{"compound": "bismuth dioxide (BiO2)", "space_group": "P42/mnm", "method": "r2SCAN meta-GGA", "ρ [g cm⁻³]": 8.70, "decomposition energy (negative if stable) [meV per atom]": 96, "atomisation energy per atom [eV per atom]": 3.66, "electronic DOS g(E_F) [per eV per atom]": 0.35}
{"compound": "FeF4", "space_group": "C2/c", "method": "r²SCAN+U", "ρ [g cm⁻³]": 3.50, "decomposition energy (negative if stable) [meV per atom]": 29}
{"compound": "BaSr2AlP3", "space_group": "Cmce", "method": "r²SCAN+rVV10", "ρ [g cm⁻³]": 3.69, "decomposition energy (negative if stable) [meV per atom]": 24, "atomisation energy per atom [eV per atom]": 4.16}
{"compound": "AsBaSb", "space_group": "Pm", "method": "r²SCAN+rVV10", "ρ [g cm⁻³]": 5.75, "decomposition energy (negative if stable) [meV per atom]": 47, "atomisation energy per atom [eV per atom]": 3.59, "electronic DOS g(E_F) [per eV per atom]": 0.11}
{"compound": "CdCs2SnTe4", "space_group": "I-42m", "method": "r²SCAN+rVV10", "ρ [g cm⁻³]": 5.39, "decomposition energy (negative if stable) [meV per atom]": -26, "atomisation energy per atom [eV per atom]": 2.87}
{"compound": "BaWO3F2", "space_group": "Pm", "method": "r2SCAN meta-GGA", "ρ [g cm⁻³]": 5.79, "decomposition energy (negative if stable) [meV per atom]": 29, "atomisation energy per atom [eV per atom]": 6.00}
{"compound": "InPd2Pr", "space_group": "Fm-3m", "method": "r²SCAN+rVV10", "ρ [g cm⁻³]": 9.51, "decomposition energy (negative if stable) [meV per atom]": 80, "electronic DOS g(E_F) [per eV per atom]": 0.59}
{"compound": "C2NZr3", "space_group": "P-3m1", "method": "r2SCAN meta-GGA", "ρ [g cm⁻³]": 6.76, "decomposition energy (negative if stable) [meV per atom]": 1, "atomisation energy per atom [eV per atom]": 7.55, "electronic DOS g(E_F) [per eV per atom]": 0.17}